Computed values

## Mg8Sc15GaO32 [R-3m]
r2SCAN0 results
computed band gap: 7.0 eV

## O7 Ti1 V2 [Pa3̄]
DD-r2SCANH results
computed band gap: 4.1 eV

## Heusler Co₂MnSb
r2SCAN results
computed band gap: 0.0 eV

## CoSbTe [P213]
r2SCAN+rVV10 results
computed band gap: 0.5 eV

## As4 Cd1 Sn2 Zn1 [I4̄]
r2SCAN+rVV10 results
computed band gap: 0.1 eV

## Ag8 Hf4 O32 P7 Sb1 [P1]
r2SCANh results
computed band gap: 3.0 eV

## MgCd4Te5 [P3m1]
G0W0 with spin-orbit coupling results
computed band gap: 1.7 eV

## InGa2N3 [P63mc]
DD-r2SCANH with spin-orbit coupling results
computed band gap: 2.0 eV

## Cd15 Hg1 Mg8 S8 Se16 [P1]
HSEsol results
computed band gap: 2.3 eV

## Ag2 Pb1 Te3 [Immm]
r2SCAN+rVV10 results
computed band gap: 0.0 eV

## Ca3 Ga2 O6 [Pc]
HSE06 results
computed band gap: 4.9 eV

## InAl16Sb15O48 [R3]
optB86b-vdW results
computed band gap: 2.4 eV

## Mg2CdO3 [Immm]
HSE06 results
computed band gap: 3.3 eV

## Al31 Ga1 Ge16 Te16 [P2]
HSEsol results
computed band gap: 1.5 eV

## O9 Sb2 Te3 [P2₁/c]
HSE06 results
computed band gap: 4.2 eV

## wolframite-type ScTaO4 [P2/c]
DD-RSH-CAM with spin-orbit coupling results
computed band gap: 7.0 eV